{"formula": "amorphous InGaZnO4 of low density (5.24 g/cm³)", "case": "O atom (bonded to 1 In, 2 Ga and 1 Zn; 2.87 Å from the defect) at an O vacancy holding one H (charge -1; as H on metal; the missing O was bonded to 2 In and 1 Ga; nearest metals In at 1.6 Å, In at 2.0 Å, In at 2.9 Å, In at 3.5 Å and Ga at 3.5 Å)", "xc": "HSE06 on r2SCAN geometries", "remark": "such values missed their lab check; a learned potential made the glass; metals trap two of the electrons, and in HSE06 such forms are almost never as stable as charge +1; the sign means little, as η is near 1", "¹⁷O QCC (C_Q) [MHz]": 2.88}